First-principles data

HSE06 ΔSCF on r2SCAN+rVV10 geometries predicts that an I atom (bonded to Ti, and to Hf of the surface; one of 3 alike) of intact adsorbed TiI4 on (-111)-oriented monoclinic HfO₂ after surface hydroxylation (2.3 × 10¹⁴ terminal and 2.3 × 10¹⁴ bridging OH groups/cm²) (surface concentration Γ = 0.76 nm⁻²) (remark: not checked against measurements; a bond of the surface opens) has a core-level I 3d5/2 binding-energy shift (relative to I bonded to Ti in gaseous titanium tetraiodide) of -1.58 eV. RPBE ΔSCF on r2SCAN+rVV10 geometries gives an I atom (bonded to C, and to 2 Co of the surface) of intact adsorbed EtI on pristine cobalt (0001) substrate (surface concentration Γ = 1.19 nm⁻²) (remark: not checked against measurements; at best metastable, as a reacted form is lower) a core-level I 3d5/2 binding-energy shift (relative to I bonded to C in gaseous EtI, after adding the adsorbate-free surface's work function) of -1.00 eV. HSE06 ΔSCF on r2SCAN+rVV10 geometries predicts that an I atom (bonded to In; accepting 2 H bonds from O; one of 3 alike) of intact adsorbed InI3 on hydroxylated α-Al₂O₃(0001) termination with 15.3 μ-OH/nm² (surface concentration Γ = 0.73 nm⁻²) (remark: not checked against measurements) has a ΔBE(I 3d5/2) vs. I bonded to In in InI₃(g) of -3.11 eV. PBEsol ΔSCF on r2SCAN+rVV10 geometries gives an I atom (bonded to Si, and to Si of the surface; one of 2 alike) of intact adsorbed SiH2I2 on bare β-Si3N4(0001) (coverage 0.67 per nm²) (remark: not checked against measurements; the surface is metastable, as it has a lower form; at best metastable, as a reacted form is lower) a ΔBE(I 3d5/2) vs. I bonded to Si in SiH₂I₂(g) of 0.30 eV. PBEsol ΔSCF on r2SCAN+rVV10 geometries gives an I atom (bonded to Al; accepting an H bond from O; one of 3 alike) of intact adsorbed AlI3 on low-cristobalite SiO₂ (101) facet terminated by single silanols at 4.9/nm² (surface concentration Γ = 0.61 nm⁻²) (remark: not checked against measurements) a ΔBE(I 3d5/2) vs. I bonded to Al in AlI₃(g) of -0.91 eV. PBEsol ΔSCF on r2SCAN+rVV10 geometries gives an I atom (bonded to Hf, and to Ge of the surface; I-Hf 2.75 Å, I-surface Ge 2.90 Å) of intact adsorbed HfI4 on bare Ge(100) p(2×2) surface with tilted dimers (surface concentration Γ = 0.78 nm⁻²) (remark: not checked against measurements) a ΔBE(I 3d5/2) vs. I bonded to Hf in HfI₄(g) of -1.08 eV. r2SCAN ΔSCF on r2SCAN+rVV10 geometries predicts that an I atom (bonded to 2 Ni of the surface) of reacted TiI4 (split into I2Ti (on Ni and Si), I (on Si) and I (on Ni)) on bare, unpassivated NiSi(010) (space group No. 62, Pnma setting, b shortest) (surface concentration Γ = 0.89 nm⁻²) (remark: not checked against measurements; the thin slab distorts; the surface is metastable, as it has a lower form; other products may be lower) has a core-level I 3d5/2 binding-energy shift (relative to I bonded to Ti in gaseous titanium tetraiodide, after adding the adsorbate-free surface's work function) of -2.55 eV, an initial-state part of the I 3d5/2 shift (relative to I bonded to Ti in gaseous titanium tetraiodide, after adding the adsorbate-free surface's work function) of -0.21 eV and a final-state (screening) part of the I 3d5/2 shift (relative to I bonded to Ti in gaseous titanium tetraiodide, after adding the adsorbate-free surface's work function) of -2.34 eV. RPBE ΔSCF on r2SCAN+rVV10 geometries predicts that an I atom (bonded to 3 W of the surface; one of 4 alike) of reacted SiI4 (split into Si (on W) and 4 × I (on W)) on pristine tungsten (110) substrate (surface concentration Γ = 0.88 nm⁻²) (remark: not checked against measurements; other products may be lower) has a ΔBE(I 3d5/2) vs. I bonded to Si in SiI₄(g) (adsorbate-free surface work function Φ added) of -1.57 eV. r2SCAN ΔSCF on r2SCAN+rVV10 geometries predicts that an I atom (in H2ISi; bonded to Si, and to Zn of the surface) of reacted SiH2I2 (split into H2ISi (on O and Zn) and I (on Zn)) on bare wurtzite ZnO(10-10) (coverage 0.75 per nm²) (remark: not checked against measurements; other products may be lower) has a ΔBE(I 3d5/2) vs. I bonded to Si in SiH₂I₂(g) of -0.81 eV, an initial-state contribution to the I 3d5/2 core-level shift relative to I bonded to Si in gas-phase SiH₂I₂ of 0.60 eV and an electronic relaxation part of the iodine 3d5/2 XPS shift, referenced to I attached to Si in SiH₂I₂ vapour of -1.41 eV. PBEsol ΔSCF on r2SCAN+rVV10 geometries predicts that an I atom (bonded to Si of the surface; accepting an H bond from O) of reacted HI (split into I (on Si) and H (on Si)) on Si(100)-2×1 surface saturated with H–Si–Si–OH dimers, all oriented the same way within a row (surface concentration Γ = 0.85 nm⁻²) (remark: not checked against measurements; the surface is metastable, as it has a lower form; other products may be lower) has a ΔBE(I 3d5/2) vs. I bonded to H in HI(g) of -3.33 eV.